Simulation summary

[r²SCAN+rVV10] short-circuited Pt/PbTiO3/Pt heterostructure (tetragonal P4mm film, all layers (001)-oriented), 17 cation planes thick, ending in TiO2, fcc Pt strained to fit the film, abrupt single-domain model, with Sn in place of all the outermost cations at its top interface, polarized toward the top interface (remark: not checked against measurements; carriers spilled into the film in r2SCAN+rVV10, so barriers and fields reflect a pinned band edge, not the interface): through-thickness electric field in the film (positive along P, negative against it) = 3.6 MV/cm
[PBEsol on r²SCAN+rVV10 geometries] short-circuited Cu/PbTiO3/Cu heterostructure (tetragonal P4mm film, all layers (001)-oriented), 17 cation planes thick, ending in PbO, fcc Cu strained to fit the film, abrupt single-domain model (remark: not checked against measurements; the electrode is strained by up to 8.7%; a band edge is near the Fermi level in r2SCAN+rVV10, so carriers may spill into the film): through-thickness electric field in the film (positive along P, negative against it) = -3.1 MV/cm
[RPBE on r²SCAN+rVV10 geometries] MFM capacitor at V = 0 (film: Pca21 Hf0.5Zr0.5O2 (001), both electrodes: TiN (111) with Ti termination), 8 cation planes thick, ordered alloy, at +2% biaxial strain, rock-salt TiN strained to fit the film, abrupt single-domain model, polarization counted from cubic fluorite (remark: not checked against measurements; a band edge is near the Fermi level in r2SCAN+rVV10, so carriers may spill into the film): through-thickness electric field in the film (positive along P, negative against it) = -2.5 MV/cm
[RPBE on r²SCAN+rVV10 geometries] (0001)-oriented wurtzite Al0.86Sc0.14N between shorted (111)-oriented platinum electrodes, 8 cation layers, ordered zigzag chains of the minority cation, mismatch taken up by straining the fcc Pt, abrupt interfaces, no domain walls (remark: not checked against measurements): through-thickness electric field in the film (positive along P, negative against it) = 1.2 MV/cm